DFT results

Si(110) with a monolayer of H (one on each outermost Si atom), etch step (*Si)(*SiH)SiCl2 + HCl(g) → (*Si)SiCl3 + *SiH2 (HCl breaking the Si-Si chain bond; once the site has reacted with 1 HCl), simulation cell of 1.25 nm² by RPBE//r2SCAN+rVV10 (remark: r2SCAN+rVV10 missed its lab check on barriers) -> activation barrier (from the adsorbed state) 1.83 eV, transition-state energy (relative to the separated reactants) 1.86 eV, reverse barrier 0.83 eV
clean (10-10) face of AlN, reaction Si (adatom) + Al (top layer) → Si (top layer) + Al (adatom) (incorporation of an adatom), A = 1.23 nm² per surface cell by RPBE//r2SCAN+rVV10 (remark: not checked against measurements) -> incorporation energy (negative if favourable) 0.14 eV
amorphous mixed oxide of indium, gallium and zinc in the atomic proportions 1:1:2, Zn atom (bonded to 4 O at 1.90 to 2.11 Å), defect-free, melt-quenched sample 2 by LAK on r2SCAN geometries (remark: such values missed their lab check; a learned potential made the glass) -> quadrupole coupling C_Q of ⁶⁷Zn 39.7 MHz
bare (110) face of molybdenum, MoO2Cl2 adsorbed on a full inhibitor layer of 1,3-dimethylimidazol-2-ylidene (bound by IMe → C5H7N2* + ½ H2; 2.6 per nm²), less one molecule per cell,, A = 1.54 nm² per cell by rev-vdW-DF2//r2SCAN+rVV10 (remark: not checked against measurements; its electronic state is in doubt) -> molecular adsorption energy (negative if bound) -4.76 eV
(-111) face of bare monoclinic ZrO2, ordered monolayer of the phosphonic acid C2H7O3P (R-PO(OH)2 → RPO3H* + H*, R = ethyl, H* on a surface anion), packing density 2.25 molecules/nm², 1 per supercell by rev-vdW-DF2 (remark: this kind of calculation missed its lab check; protons moved, so the layer isn't quite the equation's product) -> monolayer thickness (from the uncoated surface's top atom to the molecules', not counting H) 4.0 Å
a-Al2O3 (7.2 OH/nm²), reaction [C4H9O3P]H* + Hf(NMe2)4 → [C4H9O3P]Hf(NMe2)3* + HNMe2 (Hf(NMe2)4 = tetrakis(dimethylamido)hafnium) at a full inhibitor layer of butylphosphonic acid (bound by BuPO3H2 + OH* → PC4H10O3* + H2O; 5.4 per nm²), A = 1.11 nm² per cell by HSE06-D3(BJ)//r2SCAN+rVV10 (remark: not checked against measurements; a chelated product may be lower; a product has no bond to the surface, and might desorb; one patch of a glass that a learned potential made; other bonds change too; the reference layer relaxed to a lower form; the slab has a lower form) -> reaction energy (from the separated reactants to the adsorbed products) -0.84 eV, reaction energy (from the separated reactants to the separated products) -0.20 eV
bare Mo(110) versus amorphous HfO2 with 6.7 OH per nm², initial uptake of MoO2Cl2 after the inhibitor butylphosphonic acid (100 Pa; a full layer wherever it stays), precursor at 10 Pa by transition-state theory on optB88-vdW//r2SCAN+rVV10 (no better than guessing on published processes) (remark: r2SCAN+rVV10 missed its lab check on sticking probabilities; first steps on ideal surfaces, not a film's selectivity; one patch of a glass that a learned potential made; this approach missed its lab check on selectivity; uptake on HfO2 is rough) -> log10 of the uptake rate on Mo(110) over that on HfO2 (250 °C) -21.9
the gas-phase dissociative electron attachment e⁻ + SiHBrI2 → SiBrI2 + H⁻ by PBE0-D3(BJ)//ωB97X-D3(BJ) (remark: not checked against measurements) -> thermochemical threshold energy at 0 K 2.80 eV
baddeleyite-type HfO2, Si_Hf, charge state -2, free-carrier scattering neglected, defect concentration 1×10²⁰ cm⁻³, lattice parameters a < b < c by PBEsol (partly with r2SCAN force constants) + T-matrix and Boltzmann transport (remark: the same calculation in r2SCAN missed its lab check on dopants that give free carriers; the defect's scattering is probably a little low; the host's anharmonic force constants fit less well than usual) -> lattice thermal conductivity at 300 K (along a) 10.8 W/(m K), lattice thermal conductivity at 300 K (along b) 12.3 W/(m K), lattice thermal conductivity at 300 K (perpendicular to a and b) 9.33 W/(m K)
pair of neutral Co and W atoms in vacuum, lowest state identified, atoms colliding head-on, vs. initial relative kinetic energy by scalar-relativistic Hartree-Fock (remark: not checked against measurements) -> distance of closest approach (at 300 eV) 0.848 Å, distance of closest approach (at 1000 eV) 0.642 Å, distance of closest approach (at 3000 eV) 0.4671 Å
a-InGaZnO4 cooled at a rate of 270 × 10¹² K/s, Ga atom (bonded to 5 O; 3.64 Å from the defect) at an O vacancy (charge 0; the missing O was bonded to 1 In and 2 Zn; nearest metals Zn at 1.4 Å, In at 1.7 Å, Zn at 1.8 Å, In at 3.2 Å and Zn at 3.5 Å) by r2SCAN (remark: such values missed their lab check; a learned potential made the glass; the structure isn't a minimum in HSE06) -> quadrupole coupling C_Q of ⁷¹Ga 26.5 MHz, field-gradient asymmetry η 0.17
Sr3Hf2O7 member of the Ruddlesden-Popper homologous series, (001) film at +2% biaxial strain, space group Cmc21, the ideal Ruddlesden-Popper cell's axes a ≤ b by LDA (remark: the same calculation in r2SCAN+rVV10 missed its lab check; r2SCAN+rVV10 missed a lab check of how strain shifts anatase's soft mode) -> soft-mode frequency along a 108 cm-1, soft-mode frequency along b 108 cm-1, soft-mode frequency along c 146 cm-1, soft-mode share of the ionic permittivity along a 0.23, soft-mode share of the ionic permittivity along b 0.23, soft-mode share of the ionic permittivity along c 0.22
zinc-blende Ge0.5Si0.5 (F-43m), Al_Ge by r2SCAN with HSE06 band edges + a hydrogenic model with r2SCAN's band mass (remark: this method missed its lab check) -> transition level above valence band (0/-1) 0.03 eV, transition level below conduction band (0/-1) 1.06 eV
indium gallium oxide (amorphous, 1 In per 2 Ga), In atom (bonded to 5 O at 2.08 to 2.21 Å), defect-free, melt-quenched sample 2 by r2SCAN (remark: such values missed their lab check, which had only other elements; a learned potential made the glass; the sign means little, as η is near 1) -> quadrupole coupling C_Q of ¹¹⁵In -194 MHz, field-gradient asymmetry η 0.96
SiH3(NMe2) adsorbed on diamond(100)-(2×1), with one H on each dimer atom, coverage 0.99 per nm², intact by r2SCAN+rVV10 -> shortest nonbonded distance from adsorbate Si to surface H 2.91 Å, largest change in Si-H bond length on adsorption 0.013 Å
barium-doped Hf0.5Zr0.5O2, monoclinic P21/c polymorph, 3.12% cation-site substitution, 1.56% of O sites vacant as compensation, on a (111) polar-phase template at +3% epitaxial strain, in its own energetically favored orientation, one Zr16Hf15BaO63 quasirandom configuration by r2SCAN+rVV10 -> effective coordination number of Ba 6.2, mean bond length of Ba 2.582 Å, effective coordination number of Hf 6.6, mean bond length of Hf 2.127 Å, effective coordination number of Zr 6.6, mean bond length of Zr 2.141 Å
gallium zinc oxide (amorphous, 5 Ga per 1 Zn), Ga atom (bonded to 4 O; 3.04 Å from the defect) at an O vacancy holding one H (charge +1; as H on metal; the missing O was bonded to 3 Ga; nearest metals Ga at 1.7 Å, Ga at 1.8 Å, Ga at 2.2 Å, Ga at 3.5 Å and Ga at 3.5 Å) by r2SCAN (remark: such values missed their lab check; a learned potential made the glass) -> quadrupole coupling C_Q of ⁷¹Ga 19.9 MHz, field-gradient asymmetry η 0.18
gas-phase dissociative electron attachment e⁻ + MgCl(SMe) → MgCl⁻ + SMe by PBE0-D3(BJ)//ωB97X-D3(BJ) (remark: not checked against measurements) -> thermochemical threshold energy at 0 K 1.53 eV
hydroxylated α-cristobalite SiO2(101) (single silanols, 4.9 OH/nm²), band of the antisymmetric C-H stretch of CH3 bonded to C (the higher in wavenumber of 2 such; 2 modes per cell) at the reacting site after the step O-H* + Hf(MeCp)2Me(OMe) → O-Hf(MeCp)2(OMe)* + CH4, in-plane cell area of 1.6 nm² by r2SCAN+rVV10 (remark: such values missed their lab check in r2SCAN+rVV10; the product may have lower forms) -> harmonic wavenumber (intensity-weighted mean) 3131 cm-1, anharmonic wavenumber (Morse estimate) 3006 cm-1, harmonic wavenumber with D in place of H 2318 cm-1
gaseous Pt(CO)2 by PBE0-D3(BJ) -> Pt-C distance (centre to ligand) 1.888 Å, intrinsic atomic orbital charge on the central Pt 0.01 e, Bader charge on the central Pt 0.11 e
amorphous In-Ga-Zn oxide (In:Ga:Zn = 2:2:1), O atom (bonded to 2 In and 1 Ga; 3.63 Å from the defect) at interstitial H (charge +1; as a hydroxyl; nearest metals Ga at 2.3 Å, Zn at 2.5 Å, Zn at 2.9 Å, In at 3.0 Å and In at 3.1 Å) by r2SCAN (remark: such values missed their lab check; a learned potential made the glass) -> quadrupole coupling C_Q of ¹⁷O 5.14 MHz, field-gradient asymmetry η 0.40
amorphous mixed oxide of indium, gallium and zinc in the atomic proportions 2:1:1, In atom (bonded to 6 O; 3.67 Å from the defect) at an O vacancy holding one H (charge -1; as H on metal; the missing O was bonded to 2 In and 2 Zn; nearest metals Zn at 1.5 Å, In at 2.1 Å, In at 2.2 Å, Zn at 2.4 Å and In at 3.4 Å) by LAK on r2SCAN geometries (remark: such values missed their lab check, which had only other elements; a learned potential made the glass; it may ionize in a larger cell; metals trap two of the electrons, and in HSE06 such forms are almost never as stable as charge +1; the sign means little, as η is near 1) -> quadrupole coupling C_Q of ¹¹⁵In 177 MHz
gas-phase ion-pair formation e⁻ + InBr3(SMe2) → InBr2(SMe2)⁺ + Br⁻ + e⁻ by B2GP-PLYP-D3(BJ)//ωB97X-D3(BJ) (remark: not checked against measurements) -> thermochemical threshold energy at 0 K 6.83 eV
gaseous Mo(O2CH)⁻, septet, anion of: (formato)molybdenum by B2GP-PLYP-D3(BJ)//ωB97X-D3(BJ) (remark: a ground state's spin is unsure) -> electronic energy of the quintet relative to the septet 0.07 eV
diamond-cubic Ge (Fd-3m), O on Ge's site, at the measured lattice, charge -2 by r2SCAN (remark: such values missed their lab check; one k-point can split like atoms by about 0.3 eV) -> initial-state Ge 2p binding-energy shift from the perfect crystal (mean over 2 atoms 2.0 Å from the defect's centre) 0.03 eV, initial-state Ge 2p binding-energy shift from the perfect crystal (one atom 2.4 Å from the defect's centre) -0.95 eV, initial-state Ge 2p binding-energy shift from the perfect crystal (one atom 2.5 Å from the defect's centre) -1.08 eV, initial-state Ge 2p binding-energy shift from the perfect crystal (mean over 2 atoms 3.6 Å from the defect's centre) -0.42 eV, initial-state Ge 2p binding-energy shift from the perfect crystal (mean over 2 atoms 3.7 Å from the defect's centre) -0.39 eV, initial-state Ge 2p binding-energy shift from the perfect crystal (one atom 3.8 Å from the defect's centre, the lower in value of 2 sorts there) -0.51 eV
an O vacancy near the interface of Si4O5N2 on Si(001), 0.8 Å into the amorphous Si4O5N2 from interface 1, total charge 0, reaction: among the atoms of Si-Si + H2, a step that breaks H-H and forms Si-H and Si-H by RPBE (remark: one path at one site in one model; not checked against measurements) -> energy of the initial state relative to the neutral site alone and H2 in the gas 0.76 eV, energy of the final state relative to the neutral site alone and H2 in the gas -1.10 eV
polar Pca2₁ HfO2 containing Y on 6.25% of cation sites together with compensating O-site vacancies on 1.56% of O sites, (111) growth plane, +3% biaxial strain, disorder represented by a single quasi-random Hf30Y2O63 supercell by r2SCAN+rVV10 -> effective coordination number of Y 6.4, mean bond length of Y 2.279 Å, effective coordination number of Hf 6.4, mean bond length of Hf 2.136 Å, effective coordination number of O 3.3, mean bond length of O 2.144 Å
native oxide of tungsten, modeled as amorphous WO3 with 4.1 OH per nm², reaction [C4H12NSi]H* + Hf(NMe2)4 → [C4H12NSi]Hf(NMe2)3* + HNMe2 (Hf(NMe2)4 = tetrakis(dimethylamido)hafnium) at a full inhibitor layer of bis(dimethylamino)dimethylsilane (bound by SiMe2(NMe2)2 + 2 H* → SiC4H13N* + C2H7N; 2.0 per nm²), A = 1.46 nm² per cell by optB88-vdW//r2SCAN+rVV10 (remark: not checked against measurements; a structure isn't fully relaxed; from a constrained structure, not a true saddle; one patch of a glass that a learned potential made; the reference layer relaxed to a lower form) -> activation barrier (from the adsorbed state) 1.34 eV
Ni substituting for Pd in freestanding pentagonal-structured monolayer PdS2 by rev-vdW-DF2 (remark: not checked against measurements) -> formation energy when neutral (from fcc Ni and fcc Pd) 0.07 eV
α-AlF3(11-20) surface, reaction Al* + F* + CH4(g) → Al(CH3)* + HF(g) at a top Al atom (originally bonded to 5 F), surface area of 1.39 nm² per cell by r2SCAN+rVV10 (remark: not checked against measurements) -> reaction energy of the ligand's uptake 1.88 eV
(0001)-oriented β-Si3N4 covered by NH2 and NH species at respective areal densities of 6.0 and 6.0 per nm², etch step (*N)2(*NH)SiBr + HF(g) + H2O(g) → (*N)2(*NH)SiF + HBr(g) + H2O(g) (HF replacing Br, with H2O as the proton's relay), simulation cell of 1.50 nm² by HSE06-D3(BJ)//r2SCAN+rVV10 with a CCSD(T) cluster correction (remark: r2SCAN+rVV10 missed its lab check on barriers; a higher saddle may lie on the way; the saddle covers only part of the step) -> activation barrier (from the adsorbed state) 1.81 eV, transition-state energy (relative to the separated reactants) 0.76 eV, reverse barrier (from the adsorbed products) 1.92 eV
RuAl (Pm-3m), in uniaxial strain normal to (100), lateral lattice held by r2SCAN (remark: run without spin, though a magnetic state lies lower at the highest stress; past the first instability in r2SCAN) -> lowest phonon frequency (over a small supercell's wavevectors without the translations, negative if imaginary, at 18% tensile strain) -1.08 THz, lowest phonon frequency (over a small supercell's wavevectors without the translations, negative if imaginary, at 21% tensile strain) -1.48 THz